DFT results

AgSe2 (C2/m)
functional: r2SCAN+rVV10
V/N: 23.2 Å³ per atom

YCrB4-type TmAlB4
functional: r²SCAN
V/N: 9.9 Å³ per atom

La2NiCu (Amm2)
functional: r²SCAN
V/N: 24.1 Å³ per atom

GaTaSe2 (P-6m2)
functional: r²SCAN
V/N: 22.8 Å³ per atom

Pt3Ge (Imma)
functional: r²SCAN
V/N: 15.3 Å³ per atom

BaAg2Ga2 (I4/mmm)
functional: r²SCAN
V/N: 23.4 Å³ per atom

Ag2ZnGa (P4/mmm)
functional: r²SCAN
V/N: 16.2 Å³ per atom

Pr3NbO7 (Cmcm)
functional: r²SCAN
V/N: 14.7 Å³ per atom